We ran HSE06 on CrFeF₆ (#148) and found that its largest atomic moment is 4.14 μB, its magnetisation is 0.23 T and its lead of parallel spins over the best other order is -13 meV per magnetic atom. When NpOF₂ (#186) is calculated with r2SCAN+rVV10, the largest atomic moment is 2.62 μB, the magnetisation is 0.74 T and the lead of parallel spins over the best other order is 1 meV per magnetic atom. When Mn₄KAsS₃ (#123) is calculated with r²SCAN, the largest atomic moment is 3.91 μB, the magnetisation is 0.00 T and the lead of parallel spins over the best other order is -476.1 meV per magnetic atom. When SnMn₃Zr₂ (#166) is calculated with PBE, the largest atomic moment is 2.15 μB, the magnetisation is 0.16 T, the size of the spin polarisation at Fermi level is 11 % and the lead of parallel spins over the best other order is -73 meV per magnetic atom. We ran r2SCAN+U on Mn₃Cs₄Cl₁₂ (#229) and found that its largest atomic moment is 4.07 μB, its magnetisation is 0.28 T, its size of the spin polarisation at Fermi level is 100 % and its lead of parallel spins over the best other order is 47.5 meV per magnetic atom. When Ni₈FeMg₂La (#166) is calculated with r²SCAN, the largest atomic moment is 2.88 μB, the magnetisation is 0.41 T, the size of the spin polarisation at Fermi level is 64 % and the lead of parallel spins over the best other order is 78.5 meV per magnetic atom. We ran r²SCAN on CuNb₇Ti₂ (#166) (remark: the magnetic order is undecided) and found that its largest atomic moment is 0.29 μB, its magnetisation is 0.00 T, its size of the spin polarisation at Fermi level is 0.0 % and its lead of parallel spins over the best other order is -2 meV per magnetic atom. When V₂LaCaO₆ (#4) is calculated with r2SCAN+U, the largest atomic moment is 1.40 μB, the magnetisation is 0.00 T and the lead of parallel spins over the best other order is -1 meV per magnetic atom. We ran r2SCAN+rVV10 on RhFeO₃ (#148) and found that its largest atomic moment is 3.74 μB, its magnetisation is 0.00 T and its lead of parallel spins over the best other order is -42 meV per magnetic atom. When UThBiN₂ (#129) is calculated with r²SCAN (remark: the magnetic order is undecided), the largest atomic moment is 1.52 μB, the magnetisation is 0.18 T, the size of the spin polarisation at Fermi level is 61 % and the lead of parallel spins over the best other order is 2 meV per magnetic atom. In experiments on YFeO3 (orthoferrite (perovskite), Pnma), the saturation magnetisation is 0.0106 T (298 K, weak net moment of canted antiferromagnet). We ran r²SCAN on YFeO3 (R3c) and found that its largest atomic moment is 3.76 μB, its magnetisation is 0.00 T and its lead of parallel spins over the best other order is -278.9 meV per magnetic atom. We ran r²SCAN on VNpB₄ (#191) and found that its largest atomic moment is 2.48 μB, its magnetisation is 0.00 T, its size of the spin polarisation at Fermi level is 0.0 % and its lead of parallel spins over the best other order is -22 meV per magnetic atom.